## MgCN2 [R-3m]
LDA results
remark: doubtful: it includes the strain energy of another functional's geometry
formation energy from the elements: -0.85 eV/atom
experiment: formation enthalpy = -61 kcal/mol (298 K)

## monoclinic TaNb6Mo2 intermetallic [C2/m, monoclinic], (100) facet, thickness t = 9.7 Å
HSE06 results
vacuum work function: 3.71 eV

## NbTe2 [P-6m2], sheet, 3 layers
r²SCAN+D3(BJ) results
vacuum work function: 5.24 eV

## ZnSn4 [Ccce], (010) surface, 11.8 Å film
WC results
vacuum work function: 3.79 eV

## Nd2Fe2O3Se2 [I4/mmm], (100) surface, 3.9 Å film
r²SCAN results
magnetization M: 1.56 μ_B/atom

## molybdenum(IV) oxide (MoO2), (110) thin film, approximately 10 Å thick
optB88-vdW results
theoretical Eg: 0.00 eV

## TaSi2 [P3212], Mn substituting for Ta, 1 in 9
r²SCAN+rVV10 results
N(E) within ~0.4 eV of EF: 0.286 states/eV per atom

## orthorhombic Y3GeTe2 [Immm, orthorhombic], V_Te⁰ defect, 30 atoms per supercell, pure elements as reference
SOGGA results
remark: doubtful: it includes the strain energy of another functional's geometry
formation energy: 3.90 eV

## orthorhombic ordered Ta0.9375Nb0.0625 [Cmmm, orthorhombic], Ti_Ta defect (site 2 of 7), 1 out of 45
PET-MAD-S 1.6 (machine-learned potential) results
substitutional energy: 0.12 eV

## monoclinic Sb3O4Cl [P2/c, monoclinic], Cl_i⁰ defect, supercell size: 32 atoms
r²SCAN results
theoretical maximum bandgap in the neighbourhood of the Fermi energy: 2.870 eV
theoretical highest occupied to lowest unoccupied eigenvalue gap: 0.000 eV

## Ti2GaN [P63/mmc], Nb substituting for Ga, 1 in 8
GGA-PBEsol results
substitutional energy: 1.54 eV

## monoclinic YCuSe2 (yttrium copper selenide) [P2/m, monoclinic]
vdW-DF3-opt2 results
formation energy from the elements: -1.24 eV/atom

## rhombohedral Sc4RuCu2Ga intermetallic [R-3m, rhombohedral], Ga_Sc⁰ defect (next to 4 Cu, 1 Ga, 3 Ru and 6 Sc), supercell size: 32 atoms
GGA-PBEsol results
N(E) within ~0.4 eV of EF: 0.603 states/eV per atom

## orthorhombic HfPdGa2 intermetallic [Pnma, orthorhombic]
PET-MAD-S 1.6 (machine-learned potential) results
Hill shear modulus: 67.19 GPa
Hill-averaged Young's modulus: 172.5 GPa
Hill-averaged Poisson ratio: 0.283
longitudinal acoustic velocity (polycrystalline average): 4.541 km s⁻¹
polycrystalline transverse sound velocity: 2.497 km s⁻¹
Debye temperature (elastic): 326.5 K

## tetragonal Mg3ZrIr4 intermetallic [P4/mmm, tetragonal], V_Zr⁰ defect, 32 atoms per supercell, pure elements as reference
r²SCAN+SOC results
remark: doubtful: it includes the strain energy of another functional's geometry
formation energy: 6.41 eV

## ScHf2Zr3N6 [C2/m], (010) surface, 4.8 Å film
r²SCAN+SOC results
remark: doubtful: it includes the strain energy of another functional's geometry
surface energy per unit area: 3.23 J/m²

## monoclinic ZrTaC (zirconium tantalum carbide) [C2/m, monoclinic], (110) facet, thickness t = 6.1 Å
SG4 results
vacuum work function: 2.87 eV

## orthorhombic dinickel silicide (Ni2Si) [Pmmn, orthorhombic], (010) facet, thickness t = 9.4 Å
HSEsol results
remark: doubtful: it includes the strain energy of another functional's geometry
surface energy per unit area: 2.35 J/m²

## In2Ga4Te3S3, sheet
r²SCAN+D3(BJ) results
remark: doubtful
IP: 5.75 eV

## monoclinic InB5P3As3 [Cm, monoclinic]
v2-sregTM results
N(E) within ~0.4 eV of EF: 0.114 states/eV per atom

## Co3Ag [Pmmn]
GGA-PBEsol results
bulk modulus: 180 GPa

## tetragonal LaRhAsF(100) slab [P4/nmm, tetragonal], thickness t = 12.0 Å
HISS results
remark: doubtful: it includes the strain energy of another functional's geometry
surface energy per unit area: 0.97 J/m²

## orthorhombic HfCoSi (hafnium cobalt silicide) [Pnma, orthorhombic], Pd_Co defect, 1 out of 8
vdW-DF-cx results
N(E) within ~0.4 eV of EF: 0.682 states/eV per atom

## tetragonal Hf2NbGe (hafnium niobium germanide) [P4/mmm, tetragonal], (110) facet, thickness t = 7.4 Å
r²SCAN results
surface energy per unit area: 1.79 J/m²